DFT results

formula; case; method; remark; result
an isolated pair of neutral Si and Cr atoms; lowest electronic state found, relative to the separate atoms; scalar-relativistic MP2; not checked against measurements; "E_int at R = 1.1 Å 39.12 eV; E_int at R = 1.2 Å 25.31 eV; E_int at R = 1.3 Å 16.32 eV; E_int at R = 1.4 Å 10.51 eV; E_int at R = 1.5 Å 6.669 eV; E_int at R = 1.6 Å 2.841 eV"
an isolated pair of neutral Si and Sr atoms; lowest electronic state found, relative to the separate atoms; scalar-relativistic Hartree-Fock; not checked against measurements; "E_int at R = 0.2 Å 9982.4 eV; E_int at R = 0.25 Å 6165.4 eV; E_int at R = 0.3 Å 4014.5 eV; E_int at R = 0.35 Å 2755.5 eV; E_int at R = 0.4 Å 1982.2 eV; E_int at R = 0.45 Å 1473.2 eV"
isolated neutral P–Lu diatomic system; lowest electronic state found, relative to the separate atoms; scalar-relativistic r²SCAN; not checked against measurements; "E_int at R = 0.6 Å 817.1 eV; E_int at R = 0.7 Å 478.8 eV; E_int at R = 0.8 Å 296.5 eV; E_int at R = 0.9 Å 187.7 eV; E_int at R = 1 Å 118.7 eV; E_int at R = 1.1 Å 74.99 eV"
isolated neutral V–Ag diatomic system; lowest electronic state found, relative to the separate atoms; scalar-relativistic CCSD(T); not checked against measurements; "E_int at R = 0.7 Å 561.2 eV; E_int at R = 0.8 Å 327.1 eV; E_int at R = 0.9 Å 199.5 eV; E_int at R = 1 Å 125.5 eV; E_int at R = 1.1 Å 80.30 eV; E_int at R = 1.2 Å 52.01 eV"
isolated neutral Mo–Au diatomic system; lowest electronic state found, relative to the separate atoms; scalar-relativistic LDA; not checked against measurements; "E_int at R = 0.35 Å 11026.2 eV; E_int at R = 0.4 Å 7573.6 eV; E_int at R = 0.45 Å 5275.5 eV; E_int at R = 0.5 Å 3748.4 eV; E_int at R = 0.6 Å 2041.6 eV; E_int at R = 0.7 Å 1183.3 eV"
isolated neutral Sr–Sr atom pair; lowest electronic state found, relative to the separate atoms; scalar-relativistic CCSD(T); not checked against measurements; "E_int at R = 1 Å 210.5 eV; E_int at R = 1.1 Å 146.1 eV; E_int at R = 1.2 Å 102.8 eV; E_int at R = 1.3 Å 72.51 eV; E_int at R = 1.4 Å 52.12 eV; E_int at R = 1.5 Å 38.07 eV"
an isolated pair of neutral N and Br atoms; lowest electronic state found, relative to the separate atoms; scalar-relativistic r²SCAN; not checked against measurements; "E_int at R = 1.5 Å -1.164 eV; E_int at R = 1.6 Å -2.131 eV"
an isolated pair of neutral Ar and Ni atoms; lowest electronic state found, relative to the separate atoms; scalar-relativistic ωB97M-V; not checked against measurements; "E_int at R = 0.2 Å 9517.9 eV; E_int at R = 0.25 Å 5930.4 eV; E_int at R = 0.3 Å 3831.6 eV; E_int at R = 0.35 Å 2565.8 eV; E_int at R = 0.4 Å 1789.6 eV; E_int at R = 0.45 Å 1298.1 eV"
isolated neutral Si–Ru diatomic system; lowest electronic state found, relative to the separate atoms; scalar-relativistic r²SCAN; not checked against measurements; "E_int at R = 1.8 Å -2.746 eV; E_int at R = 2 Å -3.960 eV"
isolated neutral Be–Sc diatomic system; lowest electronic state found, relative to the separate atoms; scalar-relativistic ωB97M-V; not checked against measurements; "E_int at R = 0.7 Å 96.09 eV; E_int at R = 0.8 Å 60.22 eV; E_int at R = 0.9 Å 37.52 eV; E_int at R = 1 Å 23.69 eV; E_int at R = 1.1 Å 15.43 eV; E_int at R = 1.2 Å 10.53 eV"
isolated neutral Ti–In diatomic system; lowest electronic state found, relative to the separate atoms; scalar-relativistic CCSD(T); not checked against measurements; "E_int at R = 0.3 Å 7172.5 eV; E_int at R = 0.35 Å 4829.4 eV; E_int at R = 0.4 Å 3383.3 eV; E_int at R = 0.45 Å 2447.2 eV; E_int at R = 0.5 Å 1821.6 eV; E_int at R = 0.6 Å 1029.7 eV"
isolated neutral Ge–Ba diatomic system; lowest electronic state found, relative to the separate atoms; scalar-relativistic CCSD(T); not checked against measurements; E_int at R = 2.6 Å -0.698 eV
isolated neutral N–S diatomic system; lowest electronic state found, relative to the separate atoms; scalar-relativistic Hartree-Fock; not checked against measurements; "E_int at R = 0.8 Å 70.37 eV; E_int at R = 0.9 Å 38.03 eV; E_int at R = 1 Å 19.11 eV; E_int at R = 1.1 Å 8.464 eV; E_int at R = 1.2 Å 2.773 eV; E_int at R = 1.3 Å 0.008 eV"
an isolated pair of neutral Ne and Al atoms; lowest electronic state found, relative to the separate atoms; scalar-relativistic LDA; not checked against measurements; "E_int at R = 1.5 Å 2.987 eV; E_int at R = 1.6 Å 2.035 eV; E_int at R = 1.8 Å 0.984 eV; E_int at R = 2 Å 0.467 eV; E_int at R = 2.2 Å 0.197 eV; E_int at R = 2.4 Å 0.057 eV"
isolated neutral Na–Sb diatomic system; lowest electronic state found, relative to the separate atoms; scalar-relativistic MP2; not checked against measurements; "E_int at R = 0.5 Å 1082.6 eV; E_int at R = 0.6 Å 622.4 eV; E_int at R = 0.7 Å 385.2 eV; E_int at R = 0.8 Å 247.7 eV; E_int at R = 0.9 Å 156.0 eV; E_int at R = 1 Å 98.18 eV"
isolated neutral Au–Hg diatomic system; lowest electronic state found, relative to the separate atoms; scalar-relativistic ωB97M-V; not checked against measurements; "E_int at R = 0.45 Å 8230.4 eV; E_int at R = 0.5 Å 5716.5 eV; E_int at R = 0.6 Å 2990.0 eV; E_int at R = 0.7 Å 1683.8 eV; E_int at R = 0.8 Å 990.0 eV; E_int at R = 0.9 Å 603.0 eV"